With PET-OMat-S (machine-learned potential), we obtain for rhombohedral B₆Si [R3̄m, #166] an energy of formation of 0.0 eV per atom. In the lab, B6Si (phase not stated) shows a formation enthalpy of -0.181 eV/atom.
Calculations on monoclinic ordered Ba₁.₅Sr₀.₅Pd₂Ag [C2, #5] with vdW-DF-cx (remark: doubtful: it includes the strain energy of another functional's geometry) yield an energy of formation of -0.5 eV per atom.